DFT results

r²SCAN predicts that a random solid solution of Mn5Si0.75Ge2.25 [P6_3/mcm, hexagonal] has an average Mn–Si nearest-neighbor distance of 2.52 Å, an average Mn–Ge nearest-neighbor distance of 2.57 Å, an average Si–Si nearest-neighbor distance of 2.81 Å, an average Si–Ge nearest-neighbor distance of 2.88 Å and an average Ge–Ge nearest-neighbor distance of 2.90 Å. r2SCAN+rVV10 gives a random solid solution of CuAl(Te0.625Se0.375)2 [I-42d, tetragonal] an average Cu–Te nearest-neighbor distance of 2.56 Å, an average Cu–Se nearest-neighbor distance of 2.44 Å, an average Al–Te nearest-neighbor distance of 2.61 Å and an average Al–Se nearest-neighbor distance of 2.43 Å. r²SCAN predicts that a random solid solution of Al0.25Sc0.75F3 [R-3c, rhombohedral] has an average Al–F nearest-neighbor distance of 1.82 Å and an average Sc–F nearest-neighbor distance of 2.01 Å. r2SCAN+rVV10 predicts that a random solid solution of Cu0.65Ag0.35GaTe2 [I-42d, tetragonal] has an average Cu–Te nearest-neighbor distance of 2.57 Å and an average Ag–Te nearest-neighbor distance of 2.74 Å. r2SCAN+rVV10 predicts that a random solid solution of GaSbAs (As content 88.9%) [F-43m, cubic] has an average Ga–Sb nearest-neighbor distance of 2.59 Å and an average Ga–As nearest-neighbor distance of 2.45 Å. r²SCAN gives a random solid solution of Co0.733Rh0.267Ga [Pm-3m, cubic] an average Co–Ga nearest-neighbor distance of 2.50 Å and an average Rh–Ga nearest-neighbor distance of 2.55 Å. r2SCAN+U gives a random solid solution of (Ni0.875Mg0.125)2GeO4 [Fd-3m, cubic] an average Ni–O nearest-neighbor distance of 2.06 Å and an average Mg–O nearest-neighbor distance of 2.06 Å. r²SCAN gives a random solid solution of Cu2ZnSn0.625Ge0.375S4 [I-4, tetragonal] an average Sn–S nearest-neighbor distance of 2.43 Å and an average Ge–S nearest-neighbor distance of 2.27 Å. r²SCAN gives a random solid solution of (Pt0.25Pd0.75)2Al3 [P-3m1, trigonal] an average Pt–Pt nearest-neighbor distance of 2.97 Å, an average Pt–Pd nearest-neighbor distance of 2.95 Å, an average Pt–Al nearest-neighbor distance of 2.59 Å, an average Pd–Pd nearest-neighbor distance of 2.93 Å and an average Pd–Al nearest-neighbor distance of 2.60 Å. r²SCAN gives a random alloy of Zn0.933Ca0.067Se [F-43m] an average Zn–Se nearest-neighbor distance of 2.46 Å and an average Ca–Se nearest-neighbor distance of 2.76 Å. r²SCAN gives a random alloy of BiLaO2Te [I4/mmm] an average Bi–O nearest-neighbor distance of 2.32 Å and an average La–O nearest-neighbor distance of 2.41 Å. r²SCAN predicts that a random solid solution of BeTeSe (Se content 89.2%) [F-43m, cubic] has an average Be–Te nearest-neighbor distance of 2.39 Å and an average Be–Se nearest-neighbor distance of 2.24 Å. r2SCAN+U predicts that a random solid solution of (Fe0.625In0.375)2O3 [R-3c, rhombohedral] has an average Fe–O nearest-neighbor distance of 2.06 Å and an average In–O nearest-neighbor distance of 2.17 Å. r2SCAN+rVV10 gives a random solid solution of SnTe0.733As0.267 [Fm-3m, cubic] an average Sn–Te nearest-neighbor distance of 3.14 Å and an average Sn–As nearest-neighbor distance of 2.94 Å. r²SCAN gives a random solid solution of Nb0.75Tb0.25B2 [P6/mmm, hexagonal] an average Nb–B nearest-neighbor distance of 2.50 Å and an average Tb–B nearest-neighbor distance of 2.54 Å. r2SCAN+rVV10 gives a random solid solution of Pb0.933Hg0.067Te [Fm-3m, cubic] an average Pb–Te nearest-neighbor distance of 3.24 Å and an average Hg–Te nearest-neighbor distance of 3.14 Å. r2SCAN+rVV10 predicts that a random solid solution of Mo0.75Zr0.25S2 [R3m, rhombohedral] has an average Mo–S nearest-neighbor distance of 2.42 Å and an average Zr–S nearest-neighbor distance of 2.54 Å. r²SCAN predicts that a random solid solution of MgTi0.25Ge0.75O3 [R-3, rhombohedral] has an average Ti–O nearest-neighbor distance of 1.97 Å and an average Ge–O nearest-neighbor distance of 1.91 Å. r2SCAN+U predicts that a random solid solution of GdV0.625Ti0.375O3 [Pnma, orthorhombic] has an average V–O nearest-neighbor distance of 2.06 Å and an average Ti–O nearest-neighbor distance of 1.98 Å. r2SCAN+U predicts that a random solid solution of Ni(Ta0.25Sb0.75)2O6 [P4_2/mnm, tetragonal] has an average Ta–O nearest-neighbor distance of 1.99 Å and an average Sb–O nearest-neighbor distance of 1.99 Å. r²SCAN gives a random solid solution of LaLu0.5Rh0.5O3 [Pnma, orthorhombic] an average Lu–O nearest-neighbor distance of 2.18 Å and an average Rh–O nearest-neighbor distance of 2.08 Å. r²SCAN predicts that a random solid solution of Ti(O0.9375Se0.0625)2 [Pbca, orthorhombic] has an average Ti–O nearest-neighbor distance of 2.00 Å and an average Ti–Se nearest-neighbor distance of 2.41 Å. r²SCAN gives a random solid solution of GaAlAs (Ga content 36.4%) [F-43m, cubic] an average Ga–As nearest-neighbor distance of 2.46 Å and an average Al–As nearest-neighbor distance of 2.46 Å. r²SCAN predicts that a random alloy of Zn0.867Mg0.133O [P63mc] has an average Zn–O nearest-neighbor distance of 1.97 Å and an average Mg–O nearest-neighbor distance of 1.96 Å.